Calculated properties

crystal  symmetry  case  experiment  theory  result
ScSbCo2O6  R3  -  -  PBE+U  unit-cell parameter a 5.276 Å; c lattice constant 14.20 Å
lanthanum cadmium molybdenum oxide (La2CdMoO6)  R-3  -  -  PBEsol  unit-cell parameter a 5.918 Å; c lattice constant 13.52 Å; calculated density 7.071 g cm⁻³; mean nearest-neighbour distance 2.104 Å; minimum first-shell coordination distance d_min of La 2.345 Å; distance from La to its farthest first-shell neighbor 2.345 Å
GaAl6Sb7  I-4m2  -0.5% biaxial strain in the (001) plane  -  PBEsol  unit-cell parameter a 4.340 Å; c lattice constant 43.24 Å; calculated density 4.420 g cm⁻³; mean nearest-neighbour distance 2.662 Å; minimum first-shell coordination distance d_min of Sb 2.652 Å; distance from Sb to its farthest first-shell neighbor 2.666 Å
tungsten molybdenum oxide (W3MoO12)  Pmmm  +1% uniaxial strain parallel to [100]  -  PBE  unit-cell parameter a 3.862 Å; lattice constant b 5.404 Å; c lattice constant 10.81 Å; calculated density 6.179 g cm⁻³; mean nearest-neighbour distance 1.915 Å; minimum first-shell coordination distance d_min of O 1.905 Å
Cr  Im-3m  -  a = 2.885 Å (bcc), density 7.19 g/cm³ (wrought metal)  PBEsol  unit-cell parameter a 2.816 Å; calculated density 7.734 g cm⁻³; mean nearest-neighbour distance 2.439 Å; shortest Cr nearest-neighbor distance 2.439 Å
TaWSSe3  P3m1  -1% uniaxial strain parallel to [11-20]  -  PBE+D3(BJ)  unit-cell parameter a 3.320 Å; c lattice constant 12.53 Å; calculated density 8.856 g cm⁻³; mean nearest-neighbour distance 2.515 Å; minimum first-shell coordination distance d_min of W 2.536 Å; distance from W to its farthest first-shell neighbor 2.544 Å
niobium titanium molybdenum nitride (NbTiMoN3)  Amm2  -  -  r2SCAN  unit-cell parameter a 2.806 Å; lattice constant b 2.910 Å; c lattice constant 14.98 Å; calculated density 7.568 g cm⁻³; mean nearest-neighbour distance 2.171 Å; minimum first-shell coordination distance d_min of Nb 2.184 Å
chromium tantalum selenide (CrTaSe4)  -  two-dimensional crystal, uniaxial ε = -0.8% along the shortest lattice translation  -  PBEsol  unit-cell parameter a 3.418 Å; lattice constant b 5.864 Å; mean nearest-neighbour distance 2.495 Å; vertical distance between the top and bottom atoms 3.227 Å; minimum first-shell coordination distance d_min of Ta 2.553 Å; distance from Ta to its farthest first-shell neighbor 2.572 Å
intermetallic LiIn  Fd-3m  -  a = 6.8 Å (B32), density 5.158 g/cm³ (single crystal, 293 K)  PBE  unit-cell parameter a 6.895 Å; calculated density 4.933 g cm⁻³; mean nearest-neighbour distance 2.986 Å
InAlSb2  P3m1  -  -  PBEsol  unit-cell parameter a 4.469 Å; c lattice constant 7.365 Å; calculated density 5.023 g cm⁻³; mean nearest-neighbour distance 2.710 Å
GaAlO3  R3c  -1.2% biaxial strain in the (0001) plane  -  PBEsol  unit-cell parameter a 4.832 Å; c lattice constant 13.30 Å; calculated density 5.361 g cm⁻³; mean nearest-neighbour distance 1.872 Å; minimum first-shell coordination distance d_min of O 1.865 Å; distance from O to its farthest first-shell neighbor 2.083 Å
intermetallic Pd3Ag3Sn2  Pmm2  -2.4% isotropic strain within the (100) plane  -  r2SCAN  unit-cell parameter a 4.821 Å; lattice constant b 5.718 Å; c lattice constant 4.894 Å; calculated density 10.83 g cm⁻³; mean nearest-neighbour distance 2.783 Å; minimum first-shell coordination distance d_min of Ag 2.759 Å